r2SCAN meta-GGA run on RhTa (space group Pmma), (001) slab, 9.6 Å thick film finished: work function = 4.6 eV
r2SCAN meta-GGA run on AlW (space group Fd-3m), (001) slab, 10.9 Å thick film finished: work function = 4.0 eV
EV93 run on Ni5Pt4Mn (space group P4/m), (101) slab, 9.2 Å thick film finished: work function = 4.2 eV
PBEsol+SOC run on ZnIrMnTi (space group F-43m), (110) slab, 4.2 Å thick film (remark: doubtful) finished: work function = 4.2 eV
DFT (PBEsol) run on IrBaGe (space group P4/nmm), (100) slab, 10.5 Å thick film finished: work function = 2.7 eV
HSE06 hybrid DFT run on MnCr5Ta6 (space group Immm), (001) slab, 19.4 Å thick film finished: work function = 4.9 eV
HSE06 hybrid DFT run on MoWTa4 (space group P4/mmm), (110) slab, 4.5 Å thick film finished: work function = 4.7 eV
r2SCAN+SOC run on InCuAg2Se4 (space group I-42m), (100) slab, 14.2 Å thick film finished: work function = 5.6 eV
DFT (PBEsol) run on NiNb (space group P4/mmm), (110) slab, 3.8 Å thick film finished: work function = 4.1 eV
DFT (PBEsol) run on HfPtPd2 (space group Cmcm), (001) surface, 9.2 Å film finished: work function = 5.0 eV
WC run on Co2LaAsN (space group Cmcm), (100) slab, 3.7 Å thick film (remark: doubtful) finished: work function = 3.2 eV
HSE06 hybrid DFT run on Au3O4 (space group P21/c), (001) surface, 8.1 Å film finished: work function = 7.1 eV